| Crystal | Case | Method | Remark | Result |
|---|---|---|---|---|
| pair of In2S3 monolayers isostructural with α-In2Se3 and stacked as AbBcA (lower, fourfold side down) and BaCcB (upper, fourfold side up) | layers pressed together at 1 GPa, registry given from bottom to top, anions as capital letters | LDA | not checked against measurements; a layer's own planes slip at some shifts, so it may keep its form only by symmetry | interlayer spacing d (between the facing atomic planes) 2.625 angstrom; dipole potential step (upper vacuum relative to lower vacuum) 24.4 mV; interlayer C-mode frequency (rigid-layer approximation) 19.9 1/cm; interlayer breathing frequency ωLB in the rigid-layer model 33.4 1/cm; V_top − V_bottom (mean electrostatic potential at each layer's atoms) 24.2 mV |
| a bilayer of SnSSe (Se-Sn-S from the bottom) on ZrS2 in AbC AcB stacking | sites lettered from the bottom, anions in capitals, strained to a common lattice | LDA | not checked against measurements | interlayer spacing d (between the facing atomic planes) 2.822 angstrom; dipole potential step (upper vacuum relative to lower vacuum) -168.8 mV; interlayer C-mode frequency (rigid-layer approximation) 19.3 1/cm; interlayer breathing frequency ωLB in the rigid-layer model 39.3 1/cm |
| a bilayer of α-In2Se3-type Ga2Te3 (fourfold side down) on α-In2Se3-type Ga2Te3 (fourfold side up) in AcBbA CbBaC stacking | sites lettered from the bottom, anions in capitals | LDA | not checked against measurements; rough, as the gap is nearly or fully closed; a layer's own planes slip at some shifts, so it may keep its form only by symmetry | interlayer spacing d (between the facing atomic planes) 3.183 angstrom; interlayer C-mode frequency (rigid-layer approximation) 14.0 1/cm; interlayer breathing frequency ωLB in the rigid-layer model 19.4 1/cm |
| monolayer boron phosphide on a polar monolayer of α-In2Se3-type Ga2S3 | 2×2 on √3×√3 cells, rotated by 30°, the polar layer strained to fit, the polar layer's dipole away from boron phosphide, which lies on its sixfold side | rev-vdW-DF2 | not checked against measurements; rough, as the gap is nearly or fully closed | interlayer spacing d (between the facing atomic planes) 3.520 angstrom; step in the planar-averaged electrostatic potential, upper vacuum minus lower -1.018 V |
| pair of parallel-oriented MoSi2N4 septuple layers stacked AbBcBbA BcCaCcB from bottom to top | layers pressed together at 4 GPa, registry given from bottom to top, anions as capital letters | rev-vdW-DF2 | not checked against measurements | interlayer spacing d (between the facing atomic planes) 2.723 angstrom; dipole potential step (upper vacuum relative to lower vacuum) 255.1 mV; interlayer C-mode frequency (rigid-layer approximation) 25.8 1/cm; interlayer breathing frequency ωLB in the rigid-layer model 50.4 1/cm; V_top − V_bottom (mean electrostatic potential at each layer's atoms) 248.8 mV |
| bilayer of GaSe-type In2SSe (S-In-In-Se from the bottom) in AbbA CbbC stacking | atomic planes listed from the bottom, A/B/C for anions and a/b/c for cations | r²SCAN+rVV10 | - | interlayer spacing d (between the facing atomic planes) 3.052 angstrom; interlayer C-mode frequency (rigid-layer approximation) 13.8 1/cm; interlayer breathing frequency ωLB in the rigid-layer model 23.2 1/cm |
| bilayer of GaSe-type Ga2SSe (Se-Ga-Ga-S from the bottom) on GaSe in AbbA BccB stacking | sites labeled bottom to top, uppercase for anions and lowercase for cations, strained to the same lattice parameter | optB86b-vdW | not checked against measurements; sensitive to the choice of valence shells | interlayer spacing d (between the facing atomic planes) 3.234 angstrom |
| bilayer of α-In2Se3-type In2Te3 (fourfold side down) on α-In2Se3-type In2Te3 (fourfold side up) in AcBbA AcCbA stacking | atomic planes listed from the bottom, A/B/C for anions and a/b/c for cations | optB86b-vdW | not checked against measurements; sensitive to the choice of valence shells | interlayer spacing d (between the facing atomic planes) 4.138 angstrom |
| antiparallel bilayer of CdI2-type ZnCl2 with AbC AcB stacking | atomic planes listed from the bottom, A/B/C for anions and a/b/c for cations | LDA | not checked against measurements | interlayer spacing d (between the facing atomic planes) 2.993 angstrom; dipole potential step (upper vacuum relative to lower vacuum) 1.5 mV; interlayer C-mode frequency (rigid-layer approximation) 16.7 1/cm; interlayer breathing frequency ωLB in the rigid-layer model 35.2 1/cm; V_top − V_bottom (mean electrostatic potential at each layer's atoms) 2.2 mV |
| bilayer of H-MoSeTe (Se-Mo-Te from the bottom) in AbA BaB stacking | atomic planes listed from the bottom, A/B/C for anions and a/b/c for cations | rev-vdW-DF2 | not checked against measurements; sensitive to the choice of valence shells | interlayer spacing d (between the facing atomic planes) 3.273 angstrom |
| bilayer of GaSe-type Ga2SSe (Se-Ga-Ga-S from the bottom) on ZrS2 in AbC AccA stacking | sites labeled bottom to top, uppercase for anions and lowercase for cations, strained to the same lattice parameter | LDA | not checked against measurements | interlayer spacing d (between the facing atomic planes) 2.919 angstrom; dipole potential step (upper vacuum relative to lower vacuum) -77.7 mV; interlayer C-mode frequency (rigid-layer approximation) 18.4 1/cm; interlayer breathing frequency ωLB in the rigid-layer model 37.7 1/cm |
| bilayer of GaSe-type GaInSe2 (Se-Ga-In-Se from the bottom) in AbbA BaaB stacking | atomic planes listed from the bottom, A/B/C for anions and a/b/c for cations | LDA | not checked against measurements | interlayer spacing d (between the facing atomic planes) 3.028 angstrom; dipole potential step (upper vacuum relative to lower vacuum) -451.4 mV; interlayer C-mode frequency (rigid-layer approximation) 12.8 1/cm; interlayer breathing frequency ωLB in the rigid-layer model 25.9 1/cm |